Computed values

HfTiPd2Ni2Al2 (P-4m2) (1 + 1 superlattice) was studied in MACE-MPA-0 (machine-learned potential), where its incompressibility equals 146 GPa.